Simulation summary

| Formula | System | Functional | Remark | Polarisation switching barrier [meV per formula unit] | end-point energy difference of the switching path (final minus initial) at fixed dopant arrangement [meV per formula unit] | Ferroelectric polarization P_s along c, half of the total reversal 2P_s [μC cm⁻²] |
|---|---|---|---|---|---|---|
| polar orthorhombic (Pca21) Hf0.5Zr0.5O2 with Te on 6.25% of the cation sites | stress-free, one quasi-random Hf15Zr15Te2O64 cell, uniform polarization reversal through the tetragonal structure | GGA-PBEsol | not checked against measurements | 71.8 | 2.5 | 50.6 |
| germanium-doped Hf₀.₅Zr₀.₅O₂ in the polar Pca2_1 phase, Ge on 6.25% of cation sites | (111) film at +1% biaxial strain, one quasi-random Hf15Zr15Ge2O64 cell, uniform polarization reversal through the tetragonal structure | r²SCAN | not checked against measurements; the tetragonal structure is distorted | 29.7 | 13.0 | 38.8 |